Simulation summary

rhombohedral InSbCl$_{6}$ [R3, #146] / r²SCAN+rVV10 / net moment 0.0 μB per atom
tetragonal Re$_{2}$CaO$_{8}$ [I$\bar{4}$, #82] / r2SCAN / net moment 0.0 μB per atom
Sr3In2Ge [Cmcm] / r²SCAN+rVV10 / net moment 0.0 μB per atom
monoclinic TiZr$_{2}$S$_{4}$ [C2/m, #12] / PBEsol (remark: the magnetic order is undecided) / net moment 0.1 μB per atom
Ca5Sb6P2 [C2/m] / r2SCAN / net moment 0.0 μB per atom
cubic SnHf [P2$_{1}$3, #198] / PBEsol / net moment 0.0 μB per atom
tetragonal Zn$_{4}$RbAs$_{3}$ [P4/mmm, #123] / r2SCAN / net moment 0.0 μB per atom
Mo2CF2 [P-3m1] / vdW-DF-cx / net moment 0.0 μB per atom
cubic Tl$_{2}$AcRa [Fm$\bar{3}$m, #225] / r2SCAN / net moment 0.0 μB per atom
orthorhombic PtCa$_{3}$Sr [Amm2, #38] / r2SCAN / net moment 0.0 μB per atom
tetragonal Sn$_{2}$GaZnBa [I4mm, #107] / r2SCAN / net moment 0.0 μB per atom
rhombohedral CdNb$_{2}$C [R$\bar{3}$m, #166] / r²SCAN+rVV10 / net moment 0.0 μB per atom
rhombohedral PtY$_{2}$Se$_{2}$ [R$\bar{3}$m, #166] / r²SCAN+rVV10 / net moment 0.0 μB per atom
TmPS [Pnma] / r2SCAN (remark: 4f moments left out) / net moment 0.0 μB per atom
NaNbMoB6 [R3m] / r2SCAN / net moment 0.0 μB per atom
cubic Sn$_{4}$Ir$_{4}$Sr$_{3}$ [I$\bar{4}$3m, #217] / r2SCAN / net moment 0.0 μB per atom